[scalar-relativistic r2SCAN] isolated neutral Os–Au diatomic system, lowest state found, positive when the dipole vector (− to +) points toward Au: dipole moment (1 Å apart) = -1.01 D, dipole moment (1.1 Å apart) = -1.14 D, dipole moment (1.2 Å apart) = -1.51 D, dipole moment (1.3 Å apart) = 0.38 D, dipole moment (1.4 Å apart) = 0.29 D, dipole moment (1.5 Å apart) = -0.83 D
[ωB97M-V without VV10//ωB97X-D3(BJ)] gaseous Hf(MeCp)2(OMe), name: methoxobis(methylcyclopentadienyl)hafnium: dipole moment = 0.59 D
[rev-vdW-DF2] gaseous Hf(C16H34N2O2)(OiPr)2 (C16H34N2O2 has SMILES CN(CCN(C)CC([O-])C(C)(C)C)CC([O-])C(C)(C)C), from the crystal with space group P-1, 2 formula units per primitive cell, hypothetical packing copied from the Ti analogue: dipole moment = 4.65 D, mean Hf-O bond length = 1.994 Å, mean Hf-N bond length = 2.440 Å
[ωB97X-D3(BJ)] gaseous TiHCpCl2: dipole moment = 4.17 D
[scalar-relativistic r2SCAN] isolated neutral Ba–Hf diatomic system, lowest state found, positive when the dipole vector (− to +) points toward Hf: dipole moment (1.5 Å apart) = -1.12 D, dipole moment (1.6 Å apart) = -1.18 D, dipole moment (1.8 Å apart) = -1.66 D, dipole moment (2 Å apart) = -5.54 D, dipole moment (2.2 Å apart) = -5.65 D, dipole moment (2.4 Å apart) = -5.73 D
[ωB97M-V without VV10//ωB97X-D3(BJ)] gaseous CBr3, name: tribromomethyl radical: dipole moment = 0.17 D
[scalar-relativistic r2SCAN] isolated neutral C–Au diatomic system, lowest state found, positive when the dipole vector (− to +) points toward Au: dipole moment (0.2 Å apart) = -0.19 D, dipole moment (0.25 Å apart) = -0.51 D, dipole moment (0.3 Å apart) = -0.76 D, dipole moment (0.35 Å apart) = -0.44 D, dipole moment (0.4 Å apart) = -0.14 D, dipole moment (0.45 Å apart) = 0.01 D
[ωB97M-V without VV10//ωB97X-D3(BJ)] gaseous Pt(OH)2, name: dihydroxoplatinum (remark: a ground state's spin is unsure): dipole moment = 0.00 D
[rev-vdW-DF2] gaseous Sn(C12H28NP2Te2)2 (C12H28NP2Te2 has SMILES CC(C)P(=[Te])(N=P([Te-])(C(C)C)C(C)C)C(C)C), from the crystal with space group C2/c, 4 formula units per primitive cell: dipole moment = 2.65 D, mean Sn-Te bond length = 3.035 Å
[PBE0-D3(BJ)] gaseous Cu(acac)(N2), acac: acetylacetonato: dipole moment = 0.64 D, HOMO energy = -6.31 eV, calculated HOMO-LUMO gap = 4.86 eV, zero-point energy = 316.4 kJ/mol, standard entropy at 298 K = 445 J/(mol K), harmonic wavenumber of the strongest infrared band = 1650 cm-1
[scalar-relativistic r2SCAN] isolated neutral N–Cr diatomic system, lowest state found, positive when the dipole vector (− to +) points toward Cr: dipole moment (0.1 Å apart) = -1.04 D, dipole moment (0.125 Å apart) = -1.43 D, dipole moment (0.15 Å apart) = -1.62 D, dipole moment (0.2 Å apart) = -1.63 D, dipole moment (0.25 Å apart) = -1.33 D, dipole moment (0.3 Å apart) = -1.20 D
[scalar-relativistic r2SCAN] isolated neutral Na–S diatomic system, lowest state found, positive when the dipole vector (− to +) points toward S: dipole moment (0.125 Å apart) = 2.27 D, dipole moment (0.15 Å apart) = 1.84 D, dipole moment (0.2 Å apart) = 3.73 D, dipole moment (0.25 Å apart) = 1.14 D, dipole moment (0.3 Å apart) = 1.16 D, dipole moment (0.35 Å apart) = -0.64 D
[PBE0-D3(BJ)] gaseous ScBr3: dipole moment = 0.01 D, HOMO energy = -8.53 eV, calculated HOMO-LUMO gap = 5.31 eV, zero-point energy = 7.0 kJ/mol, standard entropy at 298 K = 358 J/(mol K)
[scalar-relativistic r2SCAN] isolated neutral He–Nb diatomic system, lowest state found, positive when the dipole vector (− to +) points toward Nb: dipole moment (0.7 Å apart) = 1.26 D, dipole moment (0.8 Å apart) = 1.31 D, dipole moment (0.9 Å apart) = 1.25 D, dipole moment (1 Å apart) = 1.10 D, dipole moment (1.1 Å apart) = 0.91 D, dipole moment (1.2 Å apart) = 0.69 D
[ωB97M-V without VV10//ωB97X-D3(BJ)] gaseous YCp, name: (cyclopentadienyl)yttrium (remark: a ground state's spin is unsure): dipole moment = 0.94 D
[ωB97X-D3(BJ)] gaseous Zn(SiH2Cl)Cl: dipole moment = 1.93 D